Zr diffusion along the (10-11)[1-210] symmetric tilt grain boundary in hcp Ru
functional: r²SCAN
remark: this method missed its lab check
migration barrier of the pair of substitutional Zr and a vacancy on Ru sites (along [1-210]): 2.14 eV
migration barrier of the pair of substitutional Zr and a vacancy on Ru sites (along [10-1-2]): 3.02 eV

cubic BN (F-43m) with Sn at 1.56% of the B positions and a dopant density of 1.3 × 10²¹ /cm³, regularly spaced neutral dopants, constrained to the pristine r2SCAN cell, no SO coupling
functional: HSE06 on r2SCAN geometries
remark: not checked against measurements
Fermi level above the conduction band edge (undoped host with as many electrons in jellium): 0.505 eV

La-doped antipolar orthorhombic Pbca ZrO2 with 12.5% La on the cation sites and 3.12% charge-compensating O vacancies on the O sites, on a (111) polar-phase template at -2% epitaxial strain, in its own energetically favored orientation, one Zr28La4O62 quasirandom configuration
functional: HSE06 on r2SCAN+rVV10 geometries
remark: not checked against measurements
calculated band gap (counting any defect levels): 5.17 eV

wurtzite GaN with Ca on 33.3% of the cation sites and Nb on 16.7% of the cation sites, stress-free, one quasi-random Ga24Ca16Nb8N48 cell, lowest unconstrained path found for polarization reversal in 48 formula units
functional: PBEsol
remark: not checked against measurements
switching barrier: 30.9 meV per formula unit

corundum (Al2O3), aluminum-site lithium (Li_Al), net magnetization 1 μB (q = -1), 0 μB (q = -2)
functional: DD-r2SCAN
remark: from an extrapolated curve; such barriers missed their lab check, and real ones can be far lower
classical capture barrier from the configuration-coordinate curves (hole capture at charge -2): 0.23 eV

monoclinic (P21/c) ZrO2 with Sn on 6.25% of the cation sites, clamped to the polar phase's (111) plane at 0% biaxial strain, in its own lowest orientation, one quasi-random Zr30Sn2O64 cell
functional: LDA
remark: not checked against measurements; the monoclinic phase is strongly distorted
mean static permittivity (at fixed strain): 25.0
static permittivity normal to the film (at fixed strain, with its long axis at about 55° to the film's normal, its twofold axis at about 55° to the film's normal and the normal within its acute angle): 22.4
mean optical permittivity: 5.26
lowest principal static permittivity (at fixed strain): 17.0
middle principal static permittivity (at fixed strain): 23.6
highest principal static permittivity (at fixed strain): 34.4

tetragonal (P42/nmc) Hf0.75Zr0.25O2 with Gd on 6.25% of the cation sites and compensating vacancies on 1.56% of the O sites, stress-free, one quasi-random Hf23Zr7Gd2O63 cell
functional: r2SCAN+rVV10
effective coordination number of Gd: 7.8
mean bond length of Gd: 2.344 Å
effective coordination number of Hf: 6.7
mean bond length of Hf: 2.140 Å
effective coordination number of Zr: 6.8
mean bond length of Zr: 2.159 Å

V_As near the In0.5Al0.5As/In0.5Ga0.5As(001) interface, with the In0.5Al0.5As pseudomorphic, 6.6 Å into the In0.5Ga0.5As from interface 1, at a site bonded to 2 Ga + 2 In, Fermi level at the VBM of In0.5Ga0.5As, against grey As
functional: HISS
remark: one site in one model; not converged with the cell's size; not checked against measurements
formation energy (charge -1): 4.24 eV

(111)-oriented silicon with hydrogen surface termination outside the reaction site, band of the Si-Si stretch of SiH3 bonded to Si (mixed with the motion of the slab's own bonds; 2 modes per cell) at the reacting site after the step Si2H6(g) → SiH3* + SiH3* (at two neighbouring top atoms (bare Si and bare Si)), A_cell = 1.2 nm²
functional: PBEsol
remark: not checked against measurements; the product may have lower forms; rough, from few k-points
infrared intensity (per cell, summed over both in-plane directions): 0.0 km/mol

perovskite SrHfO3 with 2 Gd for Sr and 1 Sr vacancy in 8 formula units, lowest arrangement found, stress-free, space group Pm, pseudocubic axes a ≤ b ≤ c, single domain at 0 K and fixed strain
functional: r2SCAN+rVV10 with PBEsol's Born charges and ε∞
remark: not checked against measurements
permittivity between fields of ±1 MV/cm (along a): 26.2
polarization induced by 1 MV/cm (along a, in the stiffer sense): 2.23 μC/cm²
energy density stored at 1 MV/cm (along a, in the stiffer sense): 1.11 J/cm³
polarization induced by 1 MV/cm (along a, in the softer sense): 2.23 μC/cm²
energy density stored at 1 MV/cm (along a, in the softer sense): 1.12 J/cm³

a-GaZnO (Ga:Zn = 1:5), Zn atom (bonded to 4 O; 3.27 Å from the defect) at interstitial H (charge -1; as H on metal; nearest metals Zn at 1.7 Å, Zn at 1.8 Å, Zn at 2.8 Å, Zn at 3.3 Å and Zn at 3.4 Å)
functional: HSE06 on r2SCAN geometries
remark: such values missed their lab check; a learned potential made the glass; usually not the lowest form at this charge
quadrupole coupling C_Q of ⁶⁷Zn: 19.9 MHz

gas-phase dissociative ionization e⁻ + YPhCl2 → YPhCl + Cl⁺ + 2 e⁻
functional: B2GP-PLYP-D3(BJ)//ωB97X-D3(BJ)
remark: not checked against measurements
thermochemical threshold energy at 0 K: 18.23 eV

B4 ZnO, vacancy-scandium pair (v_Zn–Sc_Zn), in the lowest-energy configuration along its migration path
functional: HSE06
remark: a rival form or path lies close; not checked against measurements
lowest principal value of the elastic dipole (positive if it expands the crystal) (charge -1, Fermi level at the valence band top): -0.7 eV
middle principal value of the elastic dipole (positive if it expands the crystal) (charge -1, Fermi level at the valence band top): 4.5 eV
highest principal value of the elastic dipole (positive if it expands the crystal) (charge -1, Fermi level at the valence band top): 5.2 eV

α-cristobalite SiO2(101) slab bearing 4.9 single silanols (≡Si-OH) per square nanometer of surface, band of the Si-O stretch of O bonded to Mg and Si (one mode per cell) at the reacting site after the step Mg-O-H* + HfCl4 → Mg-O-HfCl3* + HCl (earlier: MgCp2 binds at O-H and loses Cp as CpH, then H2O replaces the grafted group's Cp with OH, releasing CpH), A_cell = 1.6 nm²
functional: r2SCAN+rVV10
remark: such values missed their lab check in r2SCAN+rVV10; the product may have lower forms
harmonic wavenumber: 1109 cm-1
harmonic wavenumber with D in place of H: 1109 cm-1

wurtzite AlN (space group No. 186), vacancy-yttrium pair (v_N–Y_Al), charge 0, spin 1/2, about Cs symmetry, nucleus: Al with 3 N at 1.86 to 1.93 Å, 2.98 Å from the atom with the most spin, mean of 2 alike
functional: PBEsol on HSE06 geometries
remark: the isotropic part lacks core polarization
isotropic ²⁷Al hyperfine coupling a: 38.4 MHz
axial ²⁷Al hyperfine coupling b (A∥ = a + 2b): 5.86 MHz

ordered Hf0.5Zr0.5O2 (space group No. 7), titanium-carbon pair (Ti_Hf–C_O), polar orthorhombic phase, Hf and Zr in alternate (001) planes, charge +1, spin 1/2, on the O site with 2 Hf and 1 Zr at a mean 2.11 Å, about C1 symmetry, nucleus: C with 1 O at 1.38 Å, 1 Ti at 2.02 Å, 1 Hf at 2.29 Å and 2 Zr at 2.59 to 2.94 Å, part of the defect and with the most spin
functional: DD-PBE0 on HSE06 geometries
remark: this charge is never the stable one
isotropic ¹³C hyperfine coupling a: 36.3 MHz
axial ¹³C hyperfine coupling b (A∥ = a + 2b): 53.6 MHz
net spin on the atom (in its Voronoi cell): 0.601 electrons